Calculated properties

compound  theory  C-Si bond length in the transition state (breaking bond) [Å]  abs(ν_imag) at the TS, rigid slab [1/cm]  q_Bader(ads) at the TS [e]  ZPE(TS) − ZPE(reactant state) [eV]
the reaction cyclo[C(CH2CH3)(SiCl)CHCHCHCH]* → (EtCp)* + SiCl* on Co/Si-terminated CoSi2(110)  rev-vdW-DF2  2.92  112  -0.51  -0.04
reaction cyclo[C(CH3)(NCH3)N(CH3)SiH]* → SiHN(C(CH3)(NCH3))(CH3)* on Ni/Si-terminated NiSi(010) (axes b < a < c)  rev-vdW-DF2  2.20  267  -0.79  -0.01